DFT results

- trigonal Be5 Cd3 Hg3 S12 Zn1 in P31m: PBE energy of mixing from CdHgZn2S4 and CdHgBe2S4 in the P3m1 structure 0.181 meV/atom